DFT results

| Crystal | Space group | Functional | Remark | Result |
|---|---|---|---|---|
| monoclinic Ca2Bi2O2S3 | C2/m | r2SCAN with spin–orbit coupling | - | Seebeck coefficient along the maximum-conductivity direction at zero doping and T = 900 K -412 uV/K; intrinsic thermopower along the second most conductive direction at 900 K 860 uV/K; Seebeck coeff. (intrinsic, 3rd most conductive direction, 900 K) 837 uV/K |
| LaAg2BiS4 | P2/m | HSE06 with spin–orbit coupling | - | Seebeck coefficient along the maximum-conductivity direction at zero doping and T = 600 K -364 uV/K; Seebeck coefficient along the maximum-conductivity direction at zero doping and T = 900 K -184 uV/K; intrinsic thermopower along the second most conductive direction at 600 K 563 uV/K; intrinsic thermopower along the second most conductive direction at 900 K 426 uV/K; Seebeck coeff. (intrinsic, 3rd most conductive direction, 600 K) 419 uV/K; Seebeck coeff. (intrinsic, 3rd most conductive direction, 900 K) 387 uV/K |
| Na5GaGe2 | P21/m | HSE06 with spin–orbit coupling | - | Seebeck coeff. (intrinsic, 3rd most conductive direction, 300 K) -433 uV/K; Seebeck coeff. (intrinsic, 3rd most conductive direction, 600 K) -200 uV/K; Seebeck coeff. (intrinsic, 3rd most conductive direction, 900 K) -136 uV/K |
| monoclinic Ba3Si4P6 | P2_1/m | HSE06 with spin–orbit coupling | - | Seebeck coefficient along the maximum-conductivity direction at zero doping and T = 600 K -749 uV/K; Seebeck coefficient along the maximum-conductivity direction at zero doping and T = 900 K -606 uV/K; intrinsic thermopower along the second most conductive direction at 600 K 630 uV/K; intrinsic thermopower along the second most conductive direction at 900 K 501 uV/K; Seebeck coeff. (intrinsic, 3rd most conductive direction, 600 K) 334 uV/K; Seebeck coeff. (intrinsic, 3rd most conductive direction, 900 K) 162 uV/K |
| zinc-blende cadmium selenide | - | r2SCAN with spin–orbit coupling | The undoped crystal's own electrons and holes change the coefficient by 10 μV/K or more up to 10¹⁸ per cm³ at 900 K, and the second set's often at heavier doping and lower temperature too. Those values hang on the gap, and on giving electrons and holes the same relaxation time. r2SCAN usually makes a gap too narrow. HSE06 gives these bands a gap of 1.39 eV | thermopower S (undoped, T = 600 K) -606 uV/K; thermopower S (undoped, T = 900 K) -397 uV/K |
| cubic Ba2MgSeO6 | Fm-3m | r2SCAN with spin–orbit coupling | - | thermopower S (undoped, T = 900 K) -620 uV/K |
| tetragonal Ba5Hf4S13 | I4/mmm | r2SCAN with spin–orbit coupling | The undoped crystal's own electrons and holes change the coefficient by 10 μV/K or more up to 10¹⁹ per cm³ at 900 K, and the second set's often at heavier doping and lower temperature too. Those values hang on the gap, and on giving electrons and holes the same relaxation time. r2SCAN usually makes a gap too narrow. HSE06 gives these bands a gap of 1.37 eV | intrinsic Saa(600 K) -568 uV/K; intrinsic Saa(900 K) -377 uV/K |
| tetragonal Al2SiSe | I-42d | r2SCAN with spin–orbit coupling | - | intrinsic Saa(900 K) -262 uV/K; intrinsic Seebeck coefficient along the c axis at 900 K -194 uV/K |